Computed values

According to r2SCAN with HSE06 band edges, O vacancy in TiO(SO4) (Pnma) (site 4a at 0 0 0) (remark: further charges may be stable; The perfect crystal gains by a distortion that a defect or a carrier set off in another calculation, so it is probably unstable at 0 K, and these numbers are for the undistorted form) has a transition level above valence band (+2/+1) of 2.62 eV and a transition level below conduction band (+2/+1) of 1.09 eV.
At the r2SCAN with HSE06 band edges level, interstitial H in moganite (SiO2) (C2/c) shows a transition level above valence band (+1/-1) of 5.03 eV and a transition level below conduction band (+1/-1) of 2.74 eV.
According to r2SCAN with HSE06 band edges, H$_\text{i}$ in Rb$_{3}$AuGe$_{4}$ (Pmmn) (remark: further charges may be stable) has a transition level above valence band (+1/-1) of 0.82 eV and a transition level below conduction band (+1/-1) of 0.49 eV.
According to r2SCAN with HSE06 band edges, Mg$_\text{Y}$ in YCuSe$_{2}$ (C2/m) has a transition level above valence band (0/-1) of 0.04 eV and a transition level below conduction band (0/-1) of 1.93 eV.
At the r2SCAN+rVV10 with HSE06 band edges level, Sn on S's site in HfSnS3 (Pnma) (site 4c at 0.17 0.25 0.49) (remark: further charges may be stable) shows a transition level above valence band (+1/-1) of 1.04 eV, a transition level below conduction band (+1/-1) of 0.63 eV, a transition level above valence band (-1/-2) of 1.29 eV and a transition level below conduction band (-1/-2) of 0.38 eV.
According to r2SCAN+rVV10 with HSE06 band edges, Cl$_\text{S}$ in Ga$_{2}$TeS$_{4}$ (I4/m) (remark: further charges may be stable) has a transition level above valence band (+1/-1) of 1.49 eV and a transition level below conduction band (+1/-1) of 1.10 eV.
At the HSE06 level, F$_\text{O}$ in C$_{13}$H$_{20}$N$_{2}$O (P-1) shows a transition level above valence band (+1/0) of 1.90 eV, a transition level below conduction band (+1/0) of 3.38 eV, a transition level above valence band (0/-1) of 3.57 eV and a transition level below conduction band (0/-1) of 1.71 eV.
According to HSE06, Cl$_\text{O}$ in xenotime TbPO$_{4}$ (remark: 4f levels left out) has a transition level above valence band (+1/-1) of 4.53 eV and a transition level below conduction band (+1/-1) of 3.35 eV.
According to HSE06, N$_\text{O}$ in delafossite AgAlO$_{2}$ (R-3m) has a transition level above valence band (0/-1) of 0.96 eV and a transition level below conduction band (0/-1) of 1.84 eV.
At the HSE06 level, F$_\text{S}$ in BaCu$_{2}$SnS$_{4}$ (P3$_{1}$21) (6c (0.06, 0.56, 0.05)) shows a transition level above valence band (+1/-1) of 0.96 eV and a transition level below conduction band (+1/-1) of 0.64 eV.
At the HSE06 level, V$_\text{F}$ in NaY(PO$_{4}$)F (C2/m) (remark: further charges may be stable) shows a transition level above valence band (+1/0) of 5.73 eV, a transition level below conduction band (+1/0) of 1.79 eV, a transition level above valence band (0/-1) of 6.57 eV and a transition level below conduction band (0/-1) of 0.95 eV.
At the HSE06 level, Si on Se's site in SiSe2 (P21/c) (site 4e at 0.49 0.19 0.73) shows a transition level above valence band (+2/+1) of 0.21 eV, a transition level below conduction band (+2/+1) of 3.03 eV, a transition level above valence band (+1/0) of 0.93 eV, a transition level below conduction band (+1/0) of 2.32 eV, a transition level above valence band (0/-1) of 2.24 eV and a transition level below conduction band (0/-1) of 1.00 eV.